First-principles data

r2SCAN+rVV10 run on Hg7STe6 (I-4m2), Li substituting for Hg (site 4 of 4), 1 in 14 finished: calculated gap between filled and empty levels = 0.000 eV